{"compound": "gas-phase reaction AlH2(CH3) → Al(CH3) + H2", "method": "r²SCAN+rVV10//PBE0-D3(BJ)", "remark": "the same calculation in ωB97M-V missed its lab check on main-group barriers", "enthalpy of activation at 298 K for a single step [kJ/mol]": 262.1}
{"compound": "gas-phase reaction RhF3 + SiH4 → RhHF2 + SiH3F", "method": "ωB97M-V", "remark": "not checked against measurements; the reactants first form a complex; oxidative addition wasn't searched", "one-step activation enthalpy at 298 K relative to the separated reactants [kJ/mol]": -58.3, "one-step Gibbs activation energy at 298 K and 1 bar with respect to the free reactants [kJ/mol]": -15, "one-step Gibbs activation energy at 500 K and 1 bar with respect to the free reactants [kJ/mol]": 15, "one-step Gibbs activation energy at 700 K and 1 bar with respect to the free reactants [kJ/mol]": 45, "ΔS^‡ of the elementary step at 298 K and 1 bar, vs. separated reactants [J/(mol K)]": -146}
{"compound": "gas-phase conversion of Al(CH3)3 to Al(HCOO)(CH3)2 via protonolysis by HCOOH with release of CH4", "method": "r²SCAN-D4//ωB97X-D3(BJ)", "remark": "the same calculation in ωB97M-V missed its lab check on activation energies", "H(TS) − H(separated reactants) at 298 K on the singlet (S = 0) surface [kJ/mol]": -95.2}
{"compound": "gas-phase metathesis of Co(CH2CHCH2)(CO)3 with SiH3N(CH3)2 to form Co(N(CH3)2)(CO)3 and SiH3CH2CHCH2", "method": "PW6B95-D3(BJ)//ωB97X-D3(BJ)", "remark": "not checked against measurements", "activation enthalpy at 298 K relative to the separated reactants on the triplet surface [kJ/mol]": 169.1}
{"compound": "ligand redistribution MoO2Br2(g) + Al(CH3)3(g) → MoO2(CH3)Br(g) + Al(CH3)2Br(g)", "method": "PBE0-D3(BJ)//ωB97X-D3(BJ)", "remark": "not checked against measurements", "H(TS) − H(separated reactants) at 298 K on the singlet (S = 0) surface [kJ/mol]": -39.8}
{"compound": "gas-phase reaction Zr(MeCp)Et3 → Zr(MeCp)HEt2 + C2H4", "method": "r²SCAN-D4//ωB97M-V", "remark": "not checked against measurements; the saddle lies below the separated products", "ΔH‡ (298 K), one step [kJ/mol]": 94.7}
{"compound": "gas-phase reaction SiH3(OSiH3) → SiH2 + SiH3(OH)", "method": "ωB97M(2)//PBE0-D3(BJ)", "remark": "not checked against measurements", "ΔH‡ (298 K), one step [kJ/mol]": 340.9}
{"compound": "gas-phase reaction WF6 + H2O → WF5(OH) + HF", "method": "CCSD(T)//PBE0-D3(BJ)", "remark": "not checked against measurements; the barrier from the reactants' complex may be much higher", "one-step activation enthalpy at 298 K relative to the separated reactants [kJ/mol]": 78.5}
{"compound": "gas-phase reaction MoOCl4 + H2 → Mo(O)HCl3 + HCl", "method": "CCSD(T)//PBE0-D3(BJ)", "remark": "not checked against measurements", "one-step activation enthalpy at 298 K relative to the separated reactants [kJ/mol]": 132.4}
{"compound": "gas-phase conversion of SiH3N(CH3)2 to SiH3OCHO via protonolysis by HCOOH with release of HN(CH3)2", "method": "PW6B95-D3(BJ)//ωB97X-D3(BJ)", "remark": "the same calculation in ωB97M-V missed its lab check on activation energies", "H(TS) − H(separated reactants) at 298 K on the singlet (S = 0) surface [kJ/mol]": -23.7}
{"compound": "ligand redistribution SiHCl3(g) + SiH(CH3)3(g) → SiH2Cl2(g) + SiCl(CH3)3(g)", "method": "r²SCAN-D4//ωB97X-D3(BJ)", "remark": "not checked against measurements", "H(TS) − H(separated reactants) at 298 K on the singlet (S = 0) surface [kJ/mol]": 147.2}
{"compound": "the gas-phase reaction Nb(OMe)5 + H2O → Nb(OH)(OMe)4 + MeOH", "method": "ωB97M(2)//PBE0-D3(BJ)", "remark": "not checked against measurements; the saddle lies below the separated products; the reactants first form a complex; the barrier from the reactants' complex may be much higher", "one-step activation enthalpy at 298 K relative to the separated reactants [kJ/mol]": -17.3}
{"compound": "ligand redistribution WOCl4(g) + SiH2I2(g) → WOCl3I(g) + SiH2ClI(g)", "method": "PW6B95-D3(BJ)//ωB97X-D3(BJ)", "remark": "not checked against measurements", "H(TS) − H(separated reactants) at 298 K on the singlet (S = 0) surface [kJ/mol]": 62.8}
{"compound": "gas-phase reaction Ga(dmap) + H2O → Ga(OH) + Hdmap", "system": "dmap: 1-dimethylamino-2-propoxo", "method": "r²SCAN-D4//PBE0-D3(BJ)", "remark": "not checked against measurements; the saddle lies below the separated products; the reactants first form a complex; the barrier from the reactants' complex may be much higher", "one-step activation enthalpy at 298 K relative to the separated reactants [kJ/mol]": -26.9}
{"compound": "the gas-phase reaction Bi(NEtMe)3 → BiH(NEtMe)2 + MeN=CHMe", "method": "PBE0-D3(BJ)", "remark": "not checked against measurements", "ΔH‡ (298 K), one step [kJ/mol]": 179.5, "molar entropy of activation for one step at 298 K and 1 bar [J/(mol K)]": 1}
{"compound": "gas-phase reaction SiH2I2 + H2O → SiH2I(OH) + HI", "method": "ωB97M(2)//PBE0-D3(BJ)", "remark": "not checked against measurements; the barrier from the reactants' complex may be much higher", "one-step activation enthalpy at 298 K relative to the separated reactants [kJ/mol]": 46.1}
{"compound": "gas-phase reaction GaCl2(OiPr) → GaHCl2 + Me2CO", "method": "ωB97M(2)//PBE0-D3(BJ)", "remark": "not checked against measurements", "ΔH‡ (298 K), one step [kJ/mol]": 120.7}
{"compound": "gas-phase reaction ZrCl3(NEtMe) → ZrHCl3 + MeN=CHMe", "method": "CCSD(T)//PBE0-D3(BJ)", "remark": "not checked against measurements; the saddle lies below the separated products", "ΔH‡ (298 K), one step [kJ/mol]": 170.0}
{"compound": "gas-phase reaction HfI4 + Si(OH)(OSiH3)3 → Hf(OSi(OSiH3)3)I3 + HI", "system": "second reactant: a molecular model of a lone silanol; surface modeled: silica", "method": "r²SCAN-D4//ωB97X-D3(BJ)", "remark": "not checked against measurements; another of the model's groups binds in the highest saddle, which may lie too low", "H(TS) − H(separated reactants) at 298 K on the singlet (S = 0) surface [kJ/mol]": -12.2}
{"compound": "the gas-phase reaction GaMe2Cl + H2O → GaMeCl(OH) + CH4", "method": "PBE0-D3(BJ)", "remark": "not checked against measurements; the barrier from the reactants' complex may be much higher", "one-step activation enthalpy at 298 K relative to the separated reactants [kJ/mol]": 51.1, "ΔS^‡ of the elementary step at 298 K and 1 bar, vs. separated reactants [J/(mol K)]": -149}
{"compound": "gas-phase reaction SeH(OSiMe3) → Se + SiMe3(OH)", "method": "ωB97M(2)//PBE0-D3(BJ)", "remark": "not checked against measurements; the products need a change of spin", "ΔH‡ (298 K), one step [kJ/mol]": 169.9}
{"compound": "the gas-phase reaction Sn(NHtBu)4 → Sn(NH2)(NHtBu)3 + Me2C=CH2", "method": "r²SCAN-D4//PBE0-D3(BJ)", "remark": "not checked against measurements", "ΔH‡ (298 K), one step [kJ/mol]": 252.8}
{"compound": "the gas-phase reaction GaEt3 + HF → GaEt2F + C2H6", "method": "r²SCAN-D4//PBE0-D3(BJ)", "remark": "not checked against measurements; the barrier from the reactants' complex may be much higher", "one-step activation enthalpy at 298 K relative to the separated reactants [kJ/mol]": -9.0}
{"compound": "gas-phase reaction Si(CH3)3(N(CH3)2) + Si(NH2)4 → Si(CH3)3(NHSi(NH2)3) + HN(CH3)2", "system": "second reactant: a molecular model of an amino group; surface modeled: silicon nitride", "method": "PBE0-D3(BJ)//ωB97X-D3(BJ)", "remark": "not checked against measurements", "H(TS) − H(separated reactants) at 298 K on the singlet (S = 0) surface [kJ/mol]": 117.3}
{"compound": "gas-phase reaction Ta(iBu)F4 → TaHF4 + Me2C=CH2", "method": "ωB97M-V//PBE0-D3(BJ)", "remark": "not checked against measurements; the saddle lies below the separated products", "ΔH‡ (298 K), one step [kJ/mol]": 110.9, "Gibbs free energy of activation at 298 K and 1 bar (one step) [kJ/mol]": 117, "Gibbs free energy of activation at 500 K and 1 bar (one step) [kJ/mol]": 120, "Gibbs free energy of activation at 700 K and 1 bar (one step) [kJ/mol]": 123}
{"compound": "gas-phase reaction Se(OiPr)2 + NH3 → Se(NH2)(OiPr) + iPrOH", "method": "PBE0-D3(BJ)//ωB97M-V", "remark": "not checked against measurements; the barrier from the reactants' complex may be much higher", "one-step activation enthalpy at 298 K relative to the separated reactants [kJ/mol]": 125.3}
{"compound": "gas-phase reaction TiCl3(NHEt) → TiHCl3 + HN=CHMe", "method": "ωB97M(2)//PBE0-D3(BJ)", "remark": "not checked against measurements; the saddle lies below the separated products", "ΔH‡ (298 K), one step [kJ/mol]": 189.3}
{"compound": "gas-phase reaction SiMe3(NC4H8) + HF → SiMe2F(NC4H8) + CH4", "system": "NC4H8: pyrrolidino", "method": "CCSD(T)//PBE0-D3(BJ)", "remark": "not checked against measurements; the barrier from the reactants' complex may be much higher", "one-step activation enthalpy at 298 K relative to the separated reactants [kJ/mol]": 136.0}
{"compound": "the gas-phase insertion WOF4 + SiCl2 → WO(SiCl2F)F3", "method": "PW6B95-D3(BJ)//ωB97X-D3(BJ)", "remark": "the same calculation in ωB97M-V missed its lab check on activation energies", "H(TS) − H(separated reactants) at 298 K on the singlet (S = 0) surface [kJ/mol]": -18.1}
{"compound": "gas-phase reaction Al(iPr-amd)(C2H5)2 → AlH(iPr-amd)(C2H5) + C2H4", "system": "iPr-amd: N,N'-diisopropylacetamidinate", "method": "rev-vdW-DF2//PBE0-D3(BJ)", "remark": "the same calculation in ωB97M-V missed its lab check on main-group barriers", "enthalpy of activation at 298 K for a single step [kJ/mol]": 189.8}
{"compound": "ligand redistribution VOCl3(g) + Zn(C2H5)2(g) → VO(C2H5)Cl2(g) + Zn(C2H5)Cl(g)", "method": "r²SCAN-D4//ωB97X-D3(BJ)", "remark": "not checked against measurements", "H(TS) − H(separated reactants) at 298 K on the singlet (S = 0) surface [kJ/mol]": 3.0}
{"compound": "gas-phase reaction GeH3(NEt2) → GeH3(NHEt) + C2H4", "method": "ωB97M-V//PBE0-D3(BJ)", "remark": "not checked against measurements", "ΔH‡ (298 K), one step [kJ/mol]": 267.2, "Gibbs free energy of activation at 298 K and 1 bar (one step) [kJ/mol]": 268, "Gibbs free energy of activation at 500 K and 1 bar (one step) [kJ/mol]": 268, "Gibbs free energy of activation at 700 K and 1 bar (one step) [kJ/mol]": 268}